{"compound": "N on O's site in amorphous In-Ga-Zn oxide (In:Ga:Zn = 2:3:1)", "system": "at an O site originally bonded to Ga at 1.88 Å, Ga at 2.02 Å, Zn at 2.12 Å, In at 2.22 Å", "method": "DD-PBE0", "remark": "a learned potential made the glass; not checked against measurements, and a related check on crystals missed; one site in one model", "(−1/+1) charge transition level below the CBM [eV]": 1.77, "(−1/+1) charge transition level above the VBM [eV]": 1.98}
{"compound": "CCHCHCHCCH2CH2CHO(ads) on Rh(111)", "method": "optB88-vdW//rev-vdW-DF2", "remark": "the same calculation in rev-vdW-DF2 missed its lab check; some starts fell apart, so it may be short-lived", "formation energy w.r.t. CH4(g) + H2O(g) + H2(g) [eV]": 7.14}
{"compound": "Ir(111) with one fcc-bound O atom per four top-layer Ir atoms (2×2 periodicity)", "system": "I atom (bonded to Hf, and to 2 Ir of the surface; one of 2 alike) of intact adsorbed HfI4, adsorbate coverage of 0.98 per nm²", "method": "PBEsol ΔSCF on r2SCAN+rVV10 geometries", "remark": "not checked against measurements; partly dissociated, with a bond stretched by over 18%; at best metastable, as a reacted form is lower; a bond of the surface opens", "I 3d5/2 binding energy shift relative to I bonded to Hf in gas-phase HfI4 (work function of the adsorbate-free surface added) [eV]": -1.07}
{"compound": "aluminum oxide", "system": "primary Al recoil, α-Al2O3 structure type, 6 coordinating O atoms, supercell of 190 atoms at 0 K, initial momentum approx. 3° off one of its bonds in the direction of that neighbour, 3° from the vector to a coordinating atom, polar angle 115° from c, O atom 1.9 Å ahead lying 0.1 Å off the recoil line, individual trajectory with initial kinetic energy 39.1 eV", "method": "PBEsol on r2SCAN geometries", "remark": "not checked against measurements", "excess energy of the relaxed damaged cell over the undamaged cell [eV]": 10.62}
{"compound": "(100)-oriented δ-ZnCl2 surface", "system": "reaction Zn* + 2 Cl* + H(Me2amd)(g) → Zn vacancy + ZnCl(Me2amd)(g) + HCl(g) (Me2amd = N,N'-dimethylacetamidinate) at a top Zn atom (originally bonded to 4 Cl), lateral cell area of 1.82 nm²", "method": "RPBE//r2SCAN+rVV10", "remark": "r2SCAN+rVV10 missed its lab check on which materials etch", "ΔE_rxn per atom removed (overall reaction) [eV]": 1.80}
{"compound": "vacuum-separated HfO2 (010) slab containing 6 cation planes and constructed from the non-centrosymmetric orthorhombic structure (space group Pca2_1)", "system": "polar axis: c, supercell: 2x1, adsorbates: none", "method": "r2SCAN+rVV10", "remark": "the same calculation in HSE06 missed its lab check; the k-mesh can miss a band edge", "bulk-referenced ionization potential on the side with the higher vacuum level [eV]": 8.59, "bulk-based ionization potential (IP) of the surface with lower E_vac [eV]": 8.55}
{"compound": "a-InGaZnO (In:Ga:Zn = 2:1:1)", "system": "In atom (bonded to 5 O; 2.59 Å from the defect) at interstitial H (charge -1; as a hydroxyl; nearest metals Ga at 2.4 Å, Zn at 2.5 Å, In at 2.6 Å, Zn at 2.7 Å and Ga at 3.1 Å)", "method": "r2SCAN", "remark": "not checked against measurements; a learned potential made the glass; metals trap two of the electrons, and in HSE06 such forms are almost never as stable as charge +1; includes a lasting rearrangement of the glass; without the cell's charged background, about 0.2 eV higher per unit of positive charge; with the core hole its sign may differ", "initial-state In 1s binding energy relative to the average for indium in the defect-free film [eV]": 0.18, "ΔE_B(In 1s, initial state) with respect to the same site in the defect-free cell [eV]": 0.08}
{"compound": "gas-phase reaction AlMe2(CH2Ph) → AlMe2 + CH2Ph", "method": "CCSD(T)//PBE0-D3(BJ)", "remark": "not checked against measurements", "ΔH_diss(298 K) of the bond [kJ/mol]": 296.2}
{"compound": "wurtzite AlN", "space_group": "P63mc", "system": "interstitial Al, charge +2, spin 1/2, about C3v symmetry, nucleus: Al with 4 N at 1.83 to 2.21 Å and 1 Al at 2.41 Å, 2.41 Å from the atom with the most spin, mean of 3 alike", "method": "HSE06", "remark": "this charge is never the stable one; the isotropic part lacks core polarization", "²⁷Al Fermi contact coupling A_iso [MHz]": -18.0, "axial hyperfine coupling constant b of ²⁷Al with A∥ = a + 2b [MHz]": 4.57}
{"compound": "the gas-phase ion-pair formation e⁻ + TiCp2Cl2 → TiCpCl2⁺ + Cp⁻ + e⁻", "method": "ωB97M-V//ωB97X-D3(BJ)", "remark": "not checked against measurements", "E_th (thermochemical, 0 K) [eV]": 8.26}
{"compound": "a-InGaZnO (In:Ga:Zn = 1:3:2)", "system": "In atom (bonded to 5 O; to 4 O without the defect; 2.66 Å from the defect) at interstitial H (charge -1; as a hydroxyl; nearest metals Zn at 2.6 Å, In at 2.6 Å, In at 2.7 Å, Ga at 3.0 Å and Ga at 3.1 Å)", "method": "r2SCAN", "remark": "not checked against measurements; a learned potential made the glass; metals trap two of the electrons, and in HSE06 such forms are almost never as stable as charge +1; without the cell's charged background, about 0.2 eV higher per unit of positive charge; with the core hole its sign may differ", "initial-state In 1s binding energy relative to the average for indium in the defect-free film [eV]": -0.52, "ΔE_B(In 1s, initial state) with respect to the same site in the defect-free cell [eV]": -0.43}
{"compound": "H/GaN(0001), with the reaction site excluded from the H coverage", "system": "reaction CH3* + H* → CH4(g) (recombinative desorption) at two neighbouring top atoms (Al-CH3 and Ga-H), 3/4 ML H, 1.05 nm² supercell", "method": "HSE06-D3(BJ)//r2SCAN+rVV10", "remark": "r2SCAN+rVV10 missed its lab check on barriers", "E_act [eV]": 2.33}
{"compound": "clean W(110) surface", "system": "full inhibitor layer of hexafluoroacetylacetone (enol) (bound by Hhfac → C5HO2F6* + ½ H2), 1.48 nm² periodic slab, molecular surface concentration 2.0 nm⁻²", "method": "r2SCAN+rVV10", "electron work function [eV]": 5.25}
{"compound": "amorphous SiO2 with 4.1 OH/nm²", "system": "dichlorobis(cyclopentadienyl)hafnium adsorbed on a full inhibitor layer of (dimethylamino)trimethylsilane (bound by SiMe3(NMe2) + H* → SiC3H9* + C2H7N; 2.8 per nm²), lateral cell area: 1.45 nm²", "method": "ωB97M-V//r2SCAN+rVV10", "remark": "not checked against measurements; one patch of a glass that a learned potential made; the slab has a lower form", "energy of molecular adsorption, with negative values meaning bound [eV]": -0.76}
{"compound": "gas-phase reaction Zn(C2H5)Cl → ZnHCl + C2H4", "method": "optB88-vdW//PBE0-D3(BJ)", "remark": "not checked against measurements", "Δ_rH(298 K) [kJ/mol]": 100.6}
{"compound": "beta-gallium(III) oxide", "space_group": "C2/m", "system": "Sn incorporated on the Ga sublattice, minimum-energy configuration at every charge state", "method": "DD-r2SCAN", "remark": "not checked against measurements", "relaxation volume at charge +1, Fermi level at the top of the valence band [Å^3]": 6.2, "relaxation volume at charge +1, Fermi level at the bottom of the conduction band [Å^3]": 13.3, "rate of change of the formation energy with equibiaxial tensile strain in (001), charge +1, Fermi level at the top of the valence band [meV/%]": -98, "strain derivative of the defect formation energy under uniaxial tension along [100], charge state +1, Fermi level at the VBM [meV/%]": -16}
{"compound": "gas-phase dissociative ionization e⁻ + CMe → C + CH3⁺ + 2 e⁻", "method": "B2GP-PLYP-D3(BJ)//ωB97X-D3(BJ)", "remark": "not checked against measurements", "E_th (thermochemical, 0 K) [eV]": 13.38}
{"compound": "dissociation of adsorbed SiH2F2 into adsorbed SiHF2 and an adsorbed H atom on Si-terminated PtSi(011) (axes b < a < c)", "method": "rev-vdW-DF2", "remark": "this method missed its lab check", "intrinsic activation energy of the surface step, from the adsorbed reactant [eV]": 0.37, "apparent activation energy relative to the gas-phase reactant [eV]": 0.13}
{"compound": "the Σ43 (335)[1-10] symmetric tilt grain boundary in CsCl-type NiAl", "method": "r2SCAN", "remark": "a lower structure may exist; may depend on the cell's size", "radius of the largest sphere that contains no nucleus [angstrom]": 2.02}
{"compound": "bilayer of α-In2Se3-type Ga2S3 (fourfold side down) on α-In2Se3-type Ga2S3 (fourfold side up) sliding from AcBbA BcCaB to AcBbA CaAbC stacking", "system": "stacking listed bottom to top, anions in uppercase", "method": "optB86b-vdW", "remark": "not checked against measurements; sensitive to the choice of valence shells", "FK-model line energy of a shear stacking boundary [eV/nm]": 0.668, "FK-model line energy of a tensile stacking boundary [eV/nm]": 1.220, "domain wall (DW) width (tensile type, Frenkel-Kontorova estimate) [nm]": 7.42}
{"compound": "m-zirconium dioxide", "system": "Zr vacancy defect, μ_tot(q = -1) = 1 μB, μ_tot(q = -2) = 0 μB, q = -1 in a metastable atomic configuration", "method": "r2SCAN", "remark": "one charge is never the lowest (negative U); from an extrapolated curve; such barriers missed their lab check, and real ones can be far lower", "nonradiative electron capture barrier in the Marcus approximation, charge state -1 before capture [eV]": 0.48}
{"compound": "conversion of SiF2(NH2)(N(SiH3)2) and H2O into SiF2(OH)(NH2) and SiH3(NHSiH3) in water", "system": "undissociated solutes at 1 mol L⁻¹ in pure water, no explicit solvent molecules", "method": "r2SCAN-D4/SMD//B3LYP-D4", "remark": "checked against only a few measurements", "Gibbs free energy of reaction at 25 °C [kJ/mol]": -44.2}
{"compound": "tetragonal-phase Hf0.5Zr0.5O2 (P42/nmc) with substitutional nitrogen on 3.12% of the anion sublattice and 1.56% of oxygen sites left empty as compensating vacancies", "system": "fully relaxed, single Hf16Zr16O61N2 SQS", "method": "PBEsol", "remark": "the same calculation in r2SCAN+rVV10 missed its lab check", "energy referenced to the polar Pca21 structure [meV per formula unit]": 29.7}
{"compound": "a-InGaZnO (In:Ga:Zn = 3:1:2)", "system": "O atom (bonded to 3 In and 1 Zn at 2.00 to 2.20 Å), quenched, defect-free, sample ID 2", "method": "HSE06 on r2SCAN geometries", "remark": "such values missed their lab check; a learned potential made the glass", "C_Q(¹⁷O) [MHz]": 0.54}
{"compound": "amorphous Si3N4 film surface with NH2 and NH site densities of 4.3 and 4.3 nm⁻², respectively", "system": "reaction NH2* + CF3COOH → O2CCF3* + NH3, 1.16 nm² slab cell, gas phase at 10 Pa", "method": "transition-state theory on r2SCAN+rVV10", "remark": "not checked against measurements; its edge-sharing tetrahedra may be unusually reactive; one patch of a glass that a learned potential made; the slab has a lower form", "Arrhenius activation energy for desorption of the gaseous product at 250 °C [eV]": 0.39, "log10 of the product desorption prefactor in s⁻¹ (250 °C)": 15.0, "log10[k_des(product) (s⁻¹)] at 250 °C": 11.2}
{"compound": "homogeneous gas reaction in which TiI4 and BCl3 swap ligands to yield TiClI3 and BCl2I", "method": "r2SCAN-D4//ωB97X-D3(BJ)", "remark": "not checked against measurements", "relative enthalpy ΔH of the singlet TS in step 2 of 2 at 298 K (separated reactants as zero) [kJ/mol]": 59.8}
{"compound": "interstitial hydrogen in amorphous gallium zinc oxide (Ga:Zn = 5:1)", "system": "E_F at the CBM, referenced to ½H2", "method": "HISS", "remark": "a learned potential made the glass; not checked against measurements", "standard deviation of the formation energy over sites, charge state +1 [eV]": 0.23, "standard deviation of E_form across sites for q = -1 (only the hydride included at q = -1) [eV]": 0.35}
{"compound": "a-InGaZnO (In:Ga:Zn = 1:1:2)", "system": "In atom (with a share of the trapped electrons; neighbours O at 2.16, 2.23, 2.34 and 2.62 Å; nearest metal Zn at 2.73 Å; 3.13 Å from the defect) at interstitial H (charge -1; as a hydroxyl; nearest metals Zn at 2.4 Å, Ga at 2.6 Å, Ga at 2.7 Å, Zn at 3.0 Å and Ga at 3.0 Å)", "method": "LAK on r2SCAN geometries", "remark": "such values missed their lab check, which had only other elements; a learned potential made the glass; metals trap two of the electrons, and in HSE06 such forms are almost never as stable as charge +1", "indium-115 quadrupolar coupling C_Q [MHz]": -414, "quadrupole asymmetry parameter η": 0.28}
{"compound": "an isolated pair of neutral Ge and Ta atoms", "system": "lowest electronic state found, classical scattering by the repulsive part of the potential, by centre-of-mass energy", "method": "scalar-relativistic Hartree-Fock", "remark": "not checked against measurements", "momentum-transfer cross section at 100 eV [Å²]": 4.64, "momentum-transfer cross section at 300 eV [Å²]": 2.94, "momentum-transfer cross section at 1000 eV [Å²]": 1.66, "momentum-transfer cross section at 3000 eV [Å²]": 0.933}
{"compound": "a-InGaZnO (In:Ga:Zn = 10:1:1)", "system": "O atom (bonded to 3 In at 2.08 to 2.20 Å), quenched, defect-free, sample ID 1", "method": "HSE06 on r2SCAN geometries", "remark": "such values missed their lab check; a learned potential made the glass; the sign means little, as η is near 1", "C_Q(¹⁷O) [MHz]": 6.36}
{"compound": "AlBr2 on Al-terminated γ-TiAl(110)", "method": "r2SCAN+rVV10//rev-vdW-DF2", "remark": "the same calculation in rev-vdW-DF2 missed its lab check; the slab's lower magnetic state isn't used", "E_form (ref. Al(s), HBr(g), H2(g)) [eV]": -3.83}
{"compound": "amorphous InGaZnO4 quenched at 270 K/ps", "system": "O atom (bonded to 3 In and 1 Zn at 2.03 to 2.19 Å), quenched, defect-free, sample ID 7", "method": "HSE06 on r2SCAN geometries", "remark": "such values missed their lab check; a learned potential made the glass", "C_Q(¹⁷O) [MHz]": -1.80}